Computed values

ωB97M-V//r2SCAN+rVV10 with a CCSD(T) cluster correction gives the etch step (*N)2(*NH)Si(NH2) + HF(g) → (*N)(*NH)SiF(NH2) + *NH (HF breaking the Si-N back bond (to *N), with a neighbouring group of the surface as the proton's relay) on β-Si3N4(0001) with 6.0 × 10^14 cm⁻² NH2 and 6.0 × 10^14 cm⁻² NH (1.50 nm² surface cell) (remark: not checked against measurements) a reaction energy (from the separated reactants to the product) of -0.15 eV. r2SCAN+rVV10//rev-vdW-DF2 gives HCOOH* dissociation into HCO* and OH* on I-precovered Mo(321) (5.4 I/nm²) (surface cell area 1.11 nm²) (remark: not checked against measurements; the layer rearranges into a higher form than its reference, and a lower one may exist) a reaction energy (each species adsorbed separately) of -1.58 eV. optB88-vdW//rev-vdW-DF2 predicts that the reaction SiF2CH3* → SiFCH3* + F* on Co/Si-terminated CoSi2(110) (remark: not checked against measurements) has a reaction energy (each species adsorbed separately) of 0.27 eV. r2SCAN on r2SCAN+rVV10 geometries gives the reaction Zn-O + HCl → Zn-Cl + H-O of one molecule with one Zn-O bond in a-Zn2SiO4 (one typical reaction site, bond length 1.87 Å, first shell of the attacked Zn: 4 O, of the leaving O: 1 Si and 2 Zn at 111° and 127° to the bond) (remark: the same calculation in r2SCAN+rVV10 missed its lab check on reaction energies; a learned potential made the glass; other bonds change too; the search is unsure in glasses with a metal; the molecule falls apart with no barrier; the attacked bond doesn't fully break; includes a lasting rearrangement of the glass) a reaction energy (from the free gas and the empty glass, negative if favourable) of 0.31 eV. RPBE//rev-vdW-DF2 predicts that Zn(C2H5)* + PtF6* → Zn(C2H5)F* + PtF5* on Pt(111) (remark: this method puts whole depositions too far uphill) has a reaction energy (each species adsorbed separately) of -0.16 eV. optB88-vdW//rev-vdW-DF2 predicts that Si2H6* dissociation to SiH3SiH2* and H* on the Co/Si-terminated CoSi(100) surface at a preadsorbed Cl coverage of 8.5 nm⁻² (surface cell area 1.17 nm²) (remark: not checked against measurements; the surface itself rearranges; it may split as it lands; the layer rearranges into a higher form than its reference, and a lower one may exist) has a reaction energy (each species adsorbed separately) of 1.30 eV. ωB97M-V//r2SCAN+rVV10 gives the ligand transfer O* + BF3 → O-BF2* + F*, which hands F to a top Sn atom (originally bonded to 5 O) on clean rutile SnO2(110) surface (1.29 nm² surface cell) (remark: not checked against measurements; sensitive to the slab's thickness) a reaction energy (from the separated reactants to the product, at the best site found) of -1.92 eV. r2SCAN+rVV10//rev-vdW-DF2 predicts that the reaction HfCpCl2* → HfCl2* + (Cp)* on Hf/N-terminated HfN(100) (remark: this method puts whole depositions too far uphill) has a reaction energy (each species adsorbed separately) of 0.29 eV. rev-vdW-DF2 gives the reaction CH3OH* → CH3* + OH* on Ir(211) precovered with 12.8 F per nm² (1.09 nm² cell) (remark: not checked against measurements; the layer rearranges into a higher form than its reference, and a lower one may exist) a reaction energy (each species adsorbed separately) of 0.88 eV. optB88-vdW//rev-vdW-DF2 gives the reaction Ru(acac)2* → Ru(acac)* + acac* on Al-terminated RuAl(100) precovered with 7.4 Al per nm² (1.61 nm² cell, acac: acetylacetonate) (remark: this method puts whole depositions too far uphill; the surface itself rearranges) a reaction energy (each species adsorbed separately) of -0.98 eV. optB88-vdW//rev-vdW-DF2 gives SiHCl3* dissociation to SiHCl2* and Cl* on CH3CH(CH3)O-precovered (4.4 nm⁻²), Si-terminated C54-TiSi2(111) (surface cell area 1.36 nm²) (remark: not checked against measurements; the surface itself rearranges; the layer rearranges into a lower form than its reference; the layer rearranges into a higher form than its reference, and a lower one may exist; an adsorbed state may be short-lived; the layer has a lower arrangement that the search missed; the search may have missed a lower arrangement of the layer) a reaction energy (each species adsorbed separately) of 0.67 eV. RPBE//rev-vdW-DF2 predicts that the reaction H2* + Cl* → HCl* + H* on Si-terminated Mo3Si(110) precovered with 8.9 Cl per nm² (surface cell area 1.35 nm²) (remark: not checked against measurements; the layer rearranges into a higher form than its reference, and a lower one may exist) has a reaction energy (each species adsorbed separately) of -1.05 eV. rev-vdW-DF2 predicts that the reaction Mo((CH3)3CN)2(N(CH3)2)2* → Mo((CH3)3CN)2(CH3NCH2)(N(CH3)2)* + H* on Mo/Si-terminated tetragonal MoSi2(110) (remark: this method puts whole depositions too far uphill) has a reaction energy (each species adsorbed separately) of 0.08 eV. optB88-vdW//rev-vdW-DF2 predicts that the elementary step Al(N(CH3)2)F2* → N(CH3)2* + AlF2* on NiAl(100) with Al termination (remark: this method puts whole depositions too far uphill) has a reaction energy (each species adsorbed separately) of 0.33 eV. r2SCAN+rVV10 predicts that the etch step (*Ge)3GeBr + HF(g) → (*Ge)2GeBrF + *GeH (HF breaking the Ge-Ge back bond) on Ge(111) with a single bromine atom chemisorbed on each first-layer germanium atom (1.25 nm² surface cell) (remark: not checked against measurements; other bonds change too; the product probably lies well above its usual form) has a reaction energy (from the separated reactants to the product) of 1.52 eV. rev-vdW-DF2//r2SCAN+rVV10 predicts that the reaction Cl* + H* → HCl(g) (recombinative desorption) at two top atoms that face each other across a trough (In-Cl and Sb-H) on otherwise uncovered (110) surface of InSb (1.80 nm² surface cell) (remark: not checked against measurements) has a reaction energy (to the separated products) of 0.68 eV, a reaction energy (to the adsorbed products, before desorption) of 0.28 eV and a desorption energy of the gaseous product of 0.40 eV.